Calculated properties

| formula | symmetry | system | functional | remark | result |
|---|---|---|---|---|---|
| tetragonal YNi₂Si₂ | I4/mmm | +2% biaxial strain in the (110) plane, other dimensions held | HSE06 | without LO-TO splitting | highest zone-center phonon frequency 339 cm-1 |
| monoclinic MgGa₄O₇ | C2/c | - | r2SCAN+D3(BJ)-ATM | - | mean electron effective mass 0.33 m_e |
| Zr2Ru3Sn | P-3m1 | - | PET-OMat-S (machine-learned potential) | - | bulk modulus 180 GPa |
| orthorhombic CdSnAsSb | I2₁2₁2₁ | - | r2SCAN | - | formation energy -0.13 eV/atom |
| tetragonal MgAg₂SnS₄ | P4̄2m | - | rVV10 | doubtful: the gap is so narrow that the bands may be inverted | mean electron effective mass 0.10 m_e |
| tetragonal Pt₂ZnAl | P4/mmm | - | AM05 | - | volume 14.0 Å³/atom |
| rhombohedral In₂SnS | R3̄m | - | r2SCAN+SOC | - | density of states within about 0.2 eV of the Fermi level 0.416 states/eV per atom; mean Fermi velocity 8.966 10⁵ m/s |
| hexagonal CaCdAsH | P6₃mc | +1.5% uniaxial strain along [11-20] | r2SCAN | - | lowest optical phonon at the zone centre (negative if imaginary) 59.32 cm⁻¹; mean electronic relative permittivity 8.200; long-wavelength refractive index (mean over directions) 2.864 |